HfWN2 (P-6m2) / DFT-r2SCAN / near-Fermi-level density of states (DOS, window half-width ≈ 0.2 eV): 0.112 states/eV per atom
MgZnCd4O6 (Cm) / SevenNet-l3i5 (machine-learned potential) / polycrystalline shear wave velocity: 2.114 km/s / Debye characteristic temperature from elastic data: 286.3 K
YScInN3(11-20) slab (P3m1), film thickness 6.7 Å / DFT-PBE / γ_surf: 1.78 J/m2
InNbP2Br2 (Pm), sheet, 1 layer / HSE06@PBE / theoretical direct band gap: 1.451 eV
In (Im-3m), (001) surface, 11.2 Å film / LDA+SOC (remark: doubtful: the k-mesh, or the interpolation on it, may be too coarse) / near-Fermi-level density of states (DOS, window half-width ≈ 0.2 eV): 0.496 states/eV per atom
Hf2SiGeO8 (P-4m2) / DFT-PBE / mean atomic volume: 24.5 A^3/atom
rock-salt LiH(1 1 0) slab, film thickness 9.9 Å / DFT-PBEsol / electron affinity: 1.45 eV
orthorhombic perovskite SrZrO3 (Pnma) / HSE06@PBE / theoretical Eg: 5.71 eV